Simulation summary

Ti3CN2 (space group P-3m1), O substituting for N, 1 in 8
functional: DFT (LDA)
density of states N(E) averaged over approximately EF ± 0.4 eV: 0.395 states/eV per atom

InCo (space group Pm-3m), (110) surface, 13.0 Å film
functional: vdW-DF-cx
net magnetization: 0.06 Bohr magnetons per atom

rhombohedral Nb2CS2 (space group R-3m, No. 166), ultrathin sheet, 1 layer
functional: rev-vdW-DF2
cleaving energy: 0.40 J m-2

Ni6GaSn (space group P-6m2), neutral Ni vacancy (site 2 of 2), 24-atom cell
functional: DFT (PBE)
mean outward NN displacement Δr around the defect: -0.019 Å
maximum displacement of a host atom from its unrelaxed position: 0.122 Å